Calculated properties

Compound & Symmetry & Theory & Result \\
\hline
AuBaInO4 & C2/m & r2SCAN & atomic volume 18 Å^3/atom \\
Si3Ta4 & I4/mcm & r2SCAN & atomic volume 16 Å^3/atom \\
Nb3Ge5 & P21/c & r2SCAN & atomic volume 16 Å^3/atom \\
GdInO2 & C2/m & r2SCAN & ρ 7.74 g/cm^3; energy above the lowest-energy combination of other phases 59 meV atom⁻¹; E_coh 5.68 eV atom⁻¹; density of states at the Fermi energy 0.09 per eV per atom \\
Hg1201 & P4/mmm & r2SCAN & transport spin polarization for the optimal current direction 0.00 %; max. AM spin splitting 0.00 eV; mean altermagnetic band splitting 0.000 eV \\
CrGa3N3V5 & C2/m & r2SCAN+DMFT at 600 K, paramagnetic & equal-time local moment from DMFT 2.5 μ_B; energy gap from paramagnetic DMFT 0.0 eV \\
NaMgAlIrO6 & C2 & r2SCAN+rVV10 & theoretical bandgap energy 0.8 eV \\
AlHf2IrLi2PtSn & R3m & r2SCAN & atomic volume 16 Å^3/atom \\